r2SCAN+SOC predicts that a (0001) slab of trigonal In3Ni2 [P-3m1, no. 164] (16.1 Å thick layer) has a calculated band-gap energy of 0.00 eV.
DFT (PBEsol) gives a (11-20) slab of trigonal CoIrNiSi6 [P3m1, no. 156] (3.9 Å thick layer) a calculated band-gap energy of 0.00 eV.
HSE06@PBE gives orthorhombic AuGeK3Si3 [Pmn2_1, no. 31] a calculated band-gap energy of 1.26 eV.
DFT (LDA) predicts that Nb2GeSe [Imm2] has a calculated band-gap energy of 0.00 eV.